Computed values

* O interstitial in amorphous In-Ga-Zn-O (In:Ga:Zn = 10:1:1), where, in charge state 0, a peroxide bond joins an O lying 2.10 Å from Zn and 2.28 Å from In to an O lying 2.18, 2.19 and 2.37 Å from three In atoms: DFT-r2SCAN (remark: a learned potential made the glass; not checked against measurements, and a related check on crystals missed; a single hole may be bound too weakly; one site in one model; includes a lasting rearrangement of the glass) effective correlation energy U -0.55 eV
* H interstitial near the amorphous Al2O3/amorphous In3GaZn2O8 interface, 3.2 Å from interface 1 in a-Al2O3, bonded to 1 O for q = +1 and to 2 Al + 1 Zn for q = -1: DFT-r2SCAN (remark: one site in one model; its depth differs with its charge; the same calculation in HSE06 missed its lab check) U_eff (q = 0) -2.88 eV
* oxygen vacancy near the a-HfO2/a-In3GaZn2O8 interface, 2.8 Å deep in the a-In3GaZn2O8 layer measured from interface 2, bonded to 3 In and 1 Zn: DFT-HSE06 (remark: one site in one model; a lower structure may be missing; this method missed its lab check) U_eff (q = +1) -0.18 eV
* nitrogen-on-oxygen substitutional defect in amorphous indium-gallium-zinc oxide (In:Ga:Zn molar ratio of 1:4:1), site: O, original bonds: O–Ga 1.85 Å, O–Ga 1.91 Å, O–Ga 2.01 Å: HSE06 (relaxed in HSE06) (remark: a learned potential made the glass; not checked against measurements, and a related check on crystals missed; one site in one model) effective correlation energy U -0.57 eV
* interstitial H near the interface of HfO2/SiO2 on Si0.75Ge0.25(001) strained to Si, 0.7 Å into the amorphous SiO2 from interface 4, the lower (001) face of Si0.75Ge0.25 against SiO2, bonded to 1 O at charge +1, bonded to 1 Si at charge -1: HISS (remark: one site in one model; the defect moves or rebonds away from this site; not converged with the cell's size; its depth differs with its charge; the same calculation in HSE06 missed its lab check) U_eff (q = 0) -2.20 eV
* O vacancy close to the interface between SiO2 and the underlying Si3N4, within a-SiO2, 5.1 Å beyond interface 1, first shell of 2 Si: TASK (remark: one site in one model; includes a wider rearrangement of the stack; not converged with the cell's size; the same calculation in HSE06 missed its lab check) U_eff (q = +1) 0.17 eV
* nitrogen-on-oxygen substitutional defect in amorphous indium-gallium-zinc oxide (In:Ga:Zn molar ratio of 3:1:1), where the host O had one 1.87 Å bond to Ga and three bonds to In of 2.18, 2.25 and 2.30 Å: HSE06 (relaxed in HSE06) (remark: a learned potential made the glass; not checked against measurements, and a related check on crystals missed; one site in one model) effective correlation energy U -0.14 eV
* interstitial H near the SiO2/Si0.5Ge0.5(001) interface, with the Si0.5Ge0.5 strained to Si, within amorphous SiO2, 5.6 Å off interface 1, attached to 1 O in charge state q = +1, to 1 Si in charge state q = -1: DFT-r2SCAN (remark: one site in one model; its depth differs with its charge; the same calculation in HSE06 missed its lab check) U_eff (q = 0) -1.17 eV
* O interstitial near the amorphous Al2O3/amorphous InGaZn4O7 interface, 7.0 Å into the amorphous InGaZn4O7 from interface 2, bonded to 1 In + 3 Zn at charge +2, bonded to 1 Ga + 2 In + 1 Zn at charge -2: TASK (remark: one site in one model; the defect moves or rebonds away from this site; the same calculation in HSE06 missed its lab check) U_eff (q = +1) 0.51 eV, U_eff (q = 0) 0.63 eV
* interstitial O2 molecule in InGaZnO4 (amorphous, low density, 5.53 g/cm³), site beside a cavity, triplet O2 when q = 0, metal-bonded through only one O, O–Zn bond length 2.28 Å: HISS (remark: a learned potential made the glass; not checked against measurements, and a related check on crystals missed; one site in one model) effective correlation energy U 0.86 eV
* interstitial C near the interfaces of SiO2 on 4H-SiC(0001) and (000-1), 0.9 Å into amorphous SiO2 from interface 2 (C face, (000-1), of 4H-SiC), bonded to 2 O + 1 Si at charge +1 and to 2 O + 2 Si at charge -2: TASK (remark: one site in one model; includes a wider rearrangement of the stack; the defect moves or rebonds away from this site; not converged with the cell's size; its depth differs with its charge; the same calculation in HSE06 missed its lab check) U_eff (q = -1) 0.62 eV
* V_Ge center in the near-interface region of SiO2-on-Si0.75Ge0.25(001) with Si0.75Ge0.25 strained in plane to Si, in the Si0.75Ge0.25, 6.3 Å away from interface 1, site bonded to 1 germanium and 3 silicon atoms: DFT-r2SCAN (remark: one site in one model; a nearby site is lower; a lower state of another sort isn't counted; the same calculation in HSE06 missed its lab check) U_eff (q = +1) 0.35 eV, U_eff (q = 0) 0.39 eV
* O2 as a molecular interstitial in an amorphous oxide with cation composition Ga:Zn = 2:1, in the configuration beside a void that for defect charge 0 is triplet-state O2, one oxygen atom having a 2.34 Å bond to zinc and the other no bond to a metal: HSE06 (relaxed in HSE06) (remark: a learned potential made the glass; not checked against measurements, and a related check on crystals missed; one site in one model; includes a lasting rearrangement of the glass) effective correlation energy U 0.49 eV
* O at an interstitial site in amorphous In-Zn oxide (In:Zn = 1:2 at. ratio), at a site where it rests at charge 0 as a peroxide ion, with O bonded to Zn at 1.97 Å, In at 2.09 Å, and O bonded to Zn at 2.06 Å, Zn at 2.12 Å, Zn at 2.18 Å: DFT-r2SCAN (remark: a learned potential made the glass; not checked against measurements, and a related check on crystals missed; a single hole may be bound too weakly; one site in one model; a lower form of another sort isn't counted) effective correlation energy U -0.22 eV
* interstitial O in amorphous In-Ga oxide (In:Ga = 1:1), at a site where it rests at charge 0 as a peroxide ion, with O bonded to In at 2.19 Å, In at 2.24 Å, Ga at 2.33 Å, and O bonded to Ga at 1.87 Å, In at 2.36 Å: DD-PBE0 (remark: a learned potential made the glass; not checked against measurements, and a related check on crystals missed; a single hole may be bound too weakly; one site in one model) effective correlation energy U -0.15 eV
* H interstitial near the amorphous Al2O3/amorphous InGa3Zn2O8 interface, 1.3 Å from interface 2 in a-InGa3Zn2O8, bonded to 1 O for q = +1 and to 1 Ga + 1 In for q = -1: DFT-HSE06 (remark: one site in one model; not converged with the cell's size; its depth differs with its charge; this method missed its lab check) U_eff (q = 0) -3.64 eV